Calculated properties

We ran DFT-HSE06 on a neutral nitrogen-site vacancy (VN) in trigonal Ag3 C6 K2 N6 Na1 (space group P-31m) (supercell of 36 atoms) (remark: doubtful: differences from other cells or methods may come from unequal k-meshes, smearings or other settings) and found that its highest spin moment of any atom is 1.682 μ_B.
When monoclinic Ag4 Cu1(001) surface (space group C2/c) (film thickness 6.9 Å) is calculated with DFT-HSE06, the calculated E_gap is 0.00 eV.
When tetragonal Ca1 La2 Mg1(110) surface (space group P4mm) (film thickness 5.2 Å) is calculated with DFT-r2SCAN, the calculated E_gap is 0.00 eV.
We ran DFT-PBEsol on a neutral iridium antisite on the arsenic site (IrAs) in hexagonal As3 Ir6 Si1 Sr1 (space group P-6m2) (33-atom supercell, elemental reference states) and found that its defect formation enthalpy ΔH_f is 2.28 eV.
We ran PBEsol+D3(BJ) on aluminum-site tin (SnAl) (site 3 of 4) in triclinic Al2 Ga1 N2 P1 (space group P1) (1 in every 8 substituted) (remark: doubtful: it includes the strain energy of another functional's geometry) and found that its energy of substitution is 2.81 eV.
When monoclinic In7 S8 Zr1 (space group Cm) (pair in the close arrangement) is calculated with DFT-r2SCAN (remark: doubtful: the reference from which the result counts may be unsound), the binding energy E_b of the defect pair (negative for attraction) is -0.067 eV.
When antimony-site germanium (GeSb) in monoclinic Al2 As1 Sb1 (space group C2/m) (1 in every 18 substituted) is calculated with DFT (LDA) (remark: doubtful: it includes the strain energy of another functional's geometry), the energy of substitution is 0.31 eV.
When indium-site zinc (ZnIn) (site 1 of 2) in tetragonal In3 Pd12 Sn1 (space group P4/mmm) (1 in every 6 substituted) is calculated with PET-OMAD-S (machine-learned potential), the energy of substitution is 0.71 eV.
When tellurium-site tungsten (WTe) in trigonal In1 Si1 Te3 (space group P-31m) (1 in every 18 substituted) is calculated with PBEsol+SOC (remark: doubtful: the moment doesn't fit the electron count, so bands are partly filled on this k-mesh), the net μ_spin per cell is 0.712 μ_B, the highest spin moment of any atom is 0.497 μ_B and the largest single-atom μ_orb (magnitude) is 0.007 μ_B.
When a neutral niobium self-interstitial (Nb_i) in trigonal Mo2 Nb1 P4 Ta1 (space group P3m1) (supercell of 48 atoms) is calculated with vdW-DF2 (remark: doubtful: a label or description may not fit the structure that was computed), the electronic density of states near the Fermi level (within about 0.4 eV) is 0.457 states/eV per atom.
We ran rVV10 on a neutral hydrogen-site vacancy (VH) in monoclinic HgC4N2H4Br2 (space group C2/m) (26-atom supercell, elemental reference states) and found that its defect formation enthalpy ΔH_f is 2.59 eV.
We ran DFT-PBEsol on Mg substituting for In in Ti3In (space group Pm-3n) (1 in 8) and found that its electronic density of states near the Fermi level (within about 0.4 eV) is 1.397 states/eV per atom.
We ran OFR2 on orthorhombic Ge1 Ti5(010) surface (space group Cmmm) (film thickness 6.4 Å) and found that its calculated E_gap is 0.00 eV.
When sulfur-site chlorine (ClS) (site 1 of 3) in monoclinic Nb2 Pd1 S6 (space group C2/m) (x_Cl = 16.7%) is calculated with r2SCAN+D3(BJ), the unit-cell edge length a is 11.90 Å, the length of lattice vector b is 3.276 Å, the unit-cell edge length c is 9.885 Å, the average of the 3 shortest interatomic distances from the doping site is 2.542 Å and the change in cell volume per atom is 0.913 %.
When tetragonal Al4 Co1 Ru3(100) surface (space group I4/mmm) (film thickness 4.2 Å) is calculated with r2SCAN+rVV10, the γ_surf is 2.65 J/m².
When a neutral cobalt-site vacancy (VCo) (next to 12 Ni) in monoclinic Co3 Ni7 (space group C2/m) (Ni-rich case, periodic cell with 30 atoms) is calculated with DFT-r2SCAN, the defect formation enthalpy ΔH_f is 1.40 eV.